Calculated properties

TaI5 adsorbed on bare Cu(111), coverage 1.14 per nm², intact; r²SCAN+rVV10; shortest bond length between an I atom of the adsorbate and an Cu atom of the surface: 2.66 Å; shortest bond length between an Ta atom of the adsorbate and an Cu atom of the surface: 2.51 Å; maximum change in I–Ta bond length upon adsorption: 0.258 Å
Si(100)-(2×1) slab with one H per dimer atom, after 3.4 HF molecules per nm² are adsorbed, 1.18 nm² cell; r²SCAN+rVV10 (remark: a rebuilt layer, which a real surface needn't reach); mean Bader charge before the modification, lifted surface Si bonded to 3 F of the added atoms: 0.68 e; mean Bader charge of lifted surface Si bonded to 3 F from the added atoms, after modification: 2.12 e; ⟨d_Si–Si⟩ of intact back bonds prior to surface modification (lifted surface Si bearing 3 added F): 2.408 Å; mean Si–Si back-bond length after modification (intact bonds, lifted surface Si bound to 3 added F): 2.329 Å